First-principles data

Q: What does PBE0-D3(BJ)//ωB97X-D3(BJ) give for the gas-phase dissociation CrCp(NH2) → CrCp + NH2 (remark: not checked against measurements)?
A: The bond dissociation energy at 0 K is 3.67 eV.

Task: estimate the B2GP-PLYP-D3(BJ)//ωB97X-D3(BJ) result for the gas-phase dissociation GaCl2(hfac) → GaCl(hfac) + Cl (hfac: hexafluoroacetylacetonato) (remark: not checked against measurements).
Answer: bond dissociation energy at 0 K 4.39 eV

Task: estimate the B2GP-PLYP-D3(BJ)//ωB97X-D3(BJ) result for the gas-phase dissociation SbMe2(NHtBu) → SbMe2 + NHtBu (remark: not checked against measurements).
Answer: bond dissociation energy at 0 K 2.56 eV

Q: What does ωB97M-V//ωB97X-D3(BJ) give for the gas-phase dissociation AsH(OiPr)2 → AsH(OiPr) + OiPr (remark: not checked against measurements)?
A: The bond dissociation energy at 0 K is 3.14 eV.

Q: What does ωB97M-V//ωB97X-D3(BJ) give for the gas-phase dissociation Zr(OMe)4(PH3) → Zr(OMe)3(PH3) + OCH3 (remark: not checked against measurements)?
A: The bond dissociation energy at 0 K is 4.76 eV.

Task: estimate the CCSD(T)//ωB97X-D3(BJ) result for CoI(CO)3 → Co(CO)3 + I (gas phase) (remark: not checked against measurements; some of this molecule's thresholds have a large triples correction; a ground state's spin is unsure; spin-contaminated).
Answer: bond dissociation energy at 0 K 2.37 eV

Q: What does ωB97M-V//ωB97X-D3(BJ) give for gas-phase Pt(OH)(2,4-pentanedionato) → Pt(OH) + 2,4-pentanedionato (acac: acetylacetonato) (remark: not checked against measurements)?
A: The bond dissociation energy at 0 K is 3.42 eV.

Task: estimate the ωB97M-V//ωB97X-D3(BJ) result for the gas-phase dissociation LaCl2(NEt2) → LaCl2 + NEt2 (remark: not checked against measurements).
Answer: bond dissociation energy at 0 K 3.79 eV